DFT results

amorphous SiO$_2$ surface bearing 4.1 OH groups per nm², reaction [C4H12NSi]* + Mo(C6H6)2 → [C4H12NSi]Mo(C6H6)* + C6H6 at a full inhibitor layer of bis(dimethylamino)dimethylsilane (bound by SiMe2(NMe2)2 + H* → SiC4H12N* + C2H7N; 2.1 per nm²), less one molecule per cell,, surface cell area 1.45 nm² | optB88-vdW//r2SCAN+rVV10 (remark: not checked against measurements; a structure isn't fully relaxed; from a constrained structure, not a true saddle; one patch of a glass that a learned potential made; the reference layer relaxed to a lower form; the slab has a lower form) | transition-state energy (relative to the separated reactants) 1.62 eV
GaAs (F-43m) with S on 3.7% of the As sites (8.1×10²⁰ cm⁻³), periodic array of neutral dopants, at the undoped r2SCAN lattice, no spin-orbit coupling | LAK on r2SCAN geometries (remark: not checked against measurements; the sampled k-points may miss some valleys) | Fermi level above the conduction band edge (undoped host with as many electrons in jellium) 0.617 eV
oxygen vacancy (V_O) in amorphous indium gallium zinc oxide with In:Ga:Zn = 3:1:2, 168-atom model no. 6, E$_F$ = E$_{CBM}$, chemical potential from ½O$_2$ | DFT (r2SCAN) (remark: a learned potential made the glass; not checked against measurements; corrected for the glass's own relaxation; a lower path may be missing) | lowest formation energy plus long-range migration barrier (charge +2) 2.99 eV
an O vacancy with added 2 H near the interface of amorphous HfO2 on amorphous InGa3Zn2O8, 2.0 Å into the amorphous HfO2 from interface 1 | DFT (r2SCAN) (remark: one site in one model; the passivant doesn't stay bonded at the defect; this method missed its lab check) | O-H bond length (charge state +4) 0.980 Å | harmonic O-H stretch wavenumber (charge state +4) 3387 cm-1 | anharmonic O-H stretch wavenumber (charge state +4) 3110 cm-1 | harmonic O-D stretch wavenumber (charge state +4) 2466 cm-1 | anharmonic O-D stretch wavenumber (charge state +4) 2320 cm-1
Si$_3$Ge (P-4m2) with a substitutional Bi concentration of 7.5×10²⁰/cm³ (6.25% of Ge lattice sites), chemically ordered alloy, periodic neutral impurities, r2SCAN lattice of the undoped host, spin-orbit coupling neglected | DFT (r2SCAN) (remark: the same calculation in HSE06 missed its lab check) | calculated change in the band gap on doping (between the host-like band edges) -0.171 eV
amorphous InGaZnO4, O atom (bonded to 3 In; 2.66 Å from the defect) at an O vacancy holding one H (charge +1; as H on metal; the missing O was bonded to 3 In and 1 Ga; nearest metals Ga at 1.9 Å, In at 2.2 Å, In at 2.4 Å, In at 2.6 Å and Ga at 3.6 Å) | LAK on r2SCAN geometries (remark: such values missed their lab check; a learned potential made the glass) | quadrupole coupling C_Q of ¹⁷O 4.64 MHz
Si(100)-(2×1):H with H–Si–Si–H dimers, surface Si atom (bonded to H and 2 Si, and to C of the adsorbate; 0.1 Å above the adsorbate-free surface's top heavy atom; one of 2 alike) beside reacted CO (inserted into a surface Si-Si bond), surface coverage 0.85 nm⁻² | HSE06 ΔSCF on r2SCAN+rVV10 geometries (remark: other products may be lower) | core-level Si 2p3/2 binding energy (from the vacuum level of the adsorbate-free surface, calibrated to one measured line) 104.22 eV | core-level Si 2p3/2 binding-energy shift (relative to the substrate's own line) 0.31 eV
gaseous Al(iPr-amd)(C2H5)2, iPr-amd: N,N'-diisopropylacetamidinate | PBE0-D3(BJ) | dipole moment 3.61 D | HOMO energy -6.18 eV | calculated HOMO-LUMO gap 5.81 eV | zero-point energy 982.6 kJ/mol | standard entropy at 298 K 626 J/(mol K)
clean W(110) surface, reaction [C4H10O3P]H* + Mo(NtBu)2(NMe2)2 → [C4H10O3P]Mo(NtBu)2(NMe2)* + HNMe2 (Mo(NtBu)2(NMe2)2 = bis(tert-butylimido)bis(dimethylamido)molybdenum) at a full inhibitor layer of butylphosphonic acid (bound by BuPO3H2 → PC4H10O3* + ½ H2; 5.4 per nm²), less one molecule per cell,, 1.48 nm² slab cell, gas phase at 10 Pa | transition-state theory on r2SCAN+rVV10 (remark: not checked against measurements; from a constrained structure, not a true saddle; other bonds change too; the reference layer relaxed to a lower form; the top may be a constrained point on the way into the layer; with estimated vibrations) | Arrhenius activation energy of the reaction from the adsorbed state (250 °C) 0.80 eV | log10 of the prefactor of the reaction from the adsorbed state in s⁻¹ (250 °C) 9.3 | log10 of the rate constant of the reaction from the adsorbed state in s⁻¹ (250 °C) 1.5 | log10 of the reaction probability per collision (250 °C) -12.6
bare Ru(0001), Pt atom (in C9H15Pt; bonded to 8 C) of the adsorbed product of the step Pt(MeCp)Me3 → C9H15Pt* + H* (Pt(MeCp)Me3 dissociates at a C-H bond of the ring's methyl), coverage 0.99 per nm² | r2SCAN on r2SCAN+rVV10 geometries (remark: the product may have lower forms) | Bader charge of Pt (ground state) 0.51 e
amorphous Si3N4 with 4.3 NH2 and 4.3 NH per nm², tetrakis(tert-butoxo)hafnium adsorbed on a full inhibitor layer of acetic acid (bound by AcOH + NH2* → C2H3O2* + NH3; 4.3 per nm²), less one molecule per cell,, 1.16 nm² cell | HSE06-D3(BJ)//r2SCAN+rVV10 (remark: not checked against measurements; crowded by its periodic images; one patch of a glass that a learned potential made; the slab has a lower form) | molecular adsorption energy (negative if bound) -1.24 eV
α-aluminium oxide (space group R$\bar{3}$c, #167), Fe$_{Al}$ center, M$_{tot}$ = 4 μ_B at q = -1, M$_{tot}$ = 3 μ_B at q = -2 | DD-r2SCAN (remark: such barriers missed their lab check, and real ones can be far lower) | classical capture barrier from the configuration-coordinate curves (electron capture at charge -1) 0.00 eV | Marcus capture barrier (electron capture at charge -1) 0.00 eV
C15 LaNi$_2$, r2SCAN-relaxed structure | r2SCAN + Boltzmann transport with a constant mean free path (remark: not checked against measurements) | transverse orbital magnetoresistance Δρ/ρ (averaged over three axes, with field times mean free path at 100 T nm) 0.53 % | transverse orbital magnetoresistance Δρ/ρ (averaged over three axes, with field times mean free path at 1000 T nm) 33 % | longitudinal orbital magnetoresistance Δρ/ρ (averaged over three axes, with field times mean free path at 100 T nm) 0.11 % | longitudinal orbital magnetoresistance Δρ/ρ (averaged over three axes, with field times mean free path at 1000 T nm) 3.3 %
Br-covered Mo(110) (3.6 Br atoms per nm² on the terrace), etch step *MoBr + *Br → MoBr2(g) (the Mo is an adatom, and takes Br from the terrace), 1.12 nm² supercell | RPBE//r2SCAN+rVV10 (remark: not checked against measurements) | activation barrier 0.10 eV | reverse barrier (from the adsorbed products) 0.32 eV
gas-phase reaction cyclo[CH2CH2CH2CH2CHCH] → cyclo[CH2CH2CH2CHCHCH] + H | a collision-limit estimate on ωB97M-V//PBE0-D3(BJ) with Lindemann falloff (remark: not checked against measurements) | log10 of an upper bound on the rate constant in s⁻¹ (300 °C, in 100 Pa of N2) -14.8
amorphous HfO$_2$ surface bearing 6.7 OH groups per nm², reaction RuCpEt(CO)2 → Ru(C5H5)(CO)2* + Et* (RuCpEt(CO)2 = dicarbonyl(cyclopentadienyl)(ethyl)ruthenium), surface cell area 1.19 nm² | r2SCAN+rVV10 (remark: not checked against measurements; one patch of a glass that a learned potential made) | reaction energy (from the separated reactants to the adsorbed products) 0.30 eV
polar orthorhombic (Pca21) ZrO$_2$ with Sr on 3.12% of the cation sites and compensating vacancies on 1.56% of the O sites, σ = 0, single SQS configuration, Zr$_{31}$SrO$_{63}$ | DFT (LDA) (remark: not checked against measurements) | lattice constant a 5.222 Å | lattice constant b 5.021 Å | lattice constant c 5.054 Å
AlF$_3$ adsorbed on the bare (111) facet of Cu, undissociated, 1.14 molecules/nm² | r2SCAN+rVV10 | net Bader charge on the adsorbate -0.12 e | work function change on adsorption 0.86 eV
gas-phase dissociative electron attachment e⁻ + Ir(EtCp)(C2H4) → Ir(EtCp)⁻ + C2H4 | PBE0-D3(BJ)//ωB97X-D3(BJ) (remark: not checked against measurements) | thermochemical threshold energy at 0 K 2.03 eV
gas-phase reaction Rh(C2H4)2(acac) → Rh(C2H4)(acac) + C2H4, acac: acetylacetonate | a collision-limit estimate on PBE0-D3(BJ) with Lindemann falloff (remark: not checked against measurements) | log10 of an upper bound on the rate constant in s⁻¹ (300 °C, in 100 Pa of N2) 3.3
Pca2_1 Hf$_{0.5}$Zr$_{0.5}$O$_2$ (011) slab in vacuum (12 cation layers), spontaneous polarization along c, Hf and Zr on alternating atomic planes, 1 × 2 lateral cell, positive face gains and negative face loses 1 O²⁻ per 75 Å² | r2SCAN+rVV10 (remark: not checked against measurements) | spacing between cation layers 7 and 8 (counted from the polarization's positive face) 1.769 Å | spacing between cation layers 8 and 9 (counted from the polarization's positive face) 1.810 Å | spacing between cation layers 9 and 10 (counted from the polarization's positive face) 1.755 Å | spacing between cation layers 10 and 11 (counted from the polarization's positive face) 1.883 Å | spacing between cation layers 11 and 12 (counted from the polarization's positive face) 1.602 Å
gas-phase reaction Al(MeCp)Cl2 → AlHCl2 + cyclo[C(CH2)CHCHCHCH] | ωB97M(2)//PBE0-D3(BJ) (remark: the same calculation in ωB97M-V missed its lab check on main-group barriers; a bond opens before this saddle, over an unknown barrier) | activation enthalpy at 298 K (one step) 217.5 kJ/mol
SiHI$_3$ on Si-terminated NiSi$_2$(111) | detailed balance with unit sticking on r2SCAN+rVV10//rev-vdW-DF2 (remark: the same calculation in rev-vdW-DF2 missed its lab check on binding energies) | log10 of the desorption rate constant in s⁻¹ (200 °C) 10.7 | log10 of the desorption rate constant in s⁻¹ (300 °C) 11.8 | log10 of the desorption rate constant in s⁻¹ (400 °C) 12.5
gas-phase oxidative addition WCp2 + H2O → WHCp2(OH) | r2SCAN-D4//ωB97X-D3(BJ) (remark: the same calculation in ωB97M-V missed its lab check on transition metals' reaction enthalpies; strong spin-orbit coupling is left out) | reaction enthalpy at 298 K -151.0 kJ/mol